Computed values

Task: estimate the DFT-PBEsol result for Ag$_2$BeSiSe$_4$ (space group I$\bar{4}$, no. 82) (temperature: 300).
Answer: c-axis lattice thermal conductivity at room temperature (BTE, PBEsol) 0.72 W m⁻¹ K⁻¹

Task: estimate the DFT-PBEsol result for Zn4SeS3 (space group P-43m) (temperature: 300).
Answer: c-axis lattice thermal conductivity at room temperature (BTE, PBEsol) 20.57 W m⁻¹ K⁻¹